[r2SCAN+rVV10] parallel bilayer of BN midway between Ab Bc and Ab Ca stacking, +1% in-plane biaxial strain, sites labeled bottom to top, uppercase for anions and lowercase for cations (remark: not checked against measurements): energy relative to Ab Bc stacking = 4.72 meV per unit cell, van der Waals gap (distance between facing atomic planes) = 3.334 Å